Calculated properties

## Cu2O(100) with 5.6 bridging OH per nm² (a model of copper's native oxide), reaction O-H* + HfCl4 → O-HfCl3* + HCl at a full inhibitor layer of butanethiol (bound by BuSH + OH* → C4H9S* + H2O; 5.6 per nm²), less one molecule per cell,, 1.43 nm² cell
HSE06-D3(BJ)//r2SCAN+rVV10 results
remark: not checked against measurements
ΔE‡ relative to the separated reactants: 0.35 eV
E_TS − E_IS, with the adsorbed state as initial state (IS): 0.84 eV
E_TS(inhibited) − E_TS(uninhibited), each at its best site: 1.28 eV
adsorbed-product state energy with respect to the isolated reactants: 0.30 eV
ΔE, separated reactants → separated products: 0.18 eV

## β-Si3N4(0001) bearing 6.0 NH2 groups and 6.0 NH groups per nm², reaction N-H* + HfI4 → N-HfI3* + HI (first ligand exchange), in-plane supercell area 1.50 nm²
rev-vdW-DF2//r2SCAN+rVV10 results
remark: r2SCAN+rVV10 missed its lab check on barriers; a lower path may exist
ΔE_TS with reactants at infinite separation as reference: -0.50 eV
E_a,rev (from an intermediate): 0.60 eV